DFT results

formula  space group  theory  result
trigonal Rh2SrBa3O9  No. 164  PET-OMat-S (machine-learned potential)  bulk modulus K 83 GPa
monoclinic B2Al2P3Sb  No. 8  r2SCANh  theoretical energy band gap 1.20 eV
PtAgO2  P2/m  DFT-HSE06  theoretical energy band gap 1.64 eV
monoclinic FeGe2  No. 12  DFT-PBEsol  volume per atom 13.9 Å^3/atom